1. orthorhombic ordered In0.5Al0.5As0.5P0.5 (#25): PBE+D3(BJ) mean atomic volume 24 A^3/atom
2. rocksalt ZnO, +2% biaxial strain in the (111) plane, other dimensions held: PBE softest optical mode frequency at q = 0 (negative if unstable) 165.4 1/cm, direction-averaged optical dielectric constant 5.804; vs experiment: unstrained ZnO (P63mc): electronic permittivity = 3.76